Computed values

crystal; case; theory; remark; QCC C_Q for Zn-67 [MHz]
low-density a-InGaZnO4 (ρ = 5.24 g/cm³); "Zn atom (bonded to 4 O; 3.60 Å from the defect) at an O vacancy holding one H (charge -1; as H on metal; the missing O was bonded to 2 Ga and 1 Zn; nearest metals Ga at 1.8 Å, Zn at 2.0 Å, Ga at 2.8 Å, Zn at 3.1 Å and Zn at 3.6 Å)"; HSE06 on r2SCAN geometries; "such values missed their lab check; a learned potential made the glass; it may ionize in a larger cell; metals trap two of the electrons, and in HSE06 such forms are almost never as stable as charge +1"; 20.2